Calculated properties

Q: What does RPBE give for the Ir-Al compound IrAl₂ (P4/mmm) (+1.5% strain applied along the [110] axis)?
A: The lowest optical phonon frequency at Γ (imaginary shown as negative) is 178.6 cm⁻¹.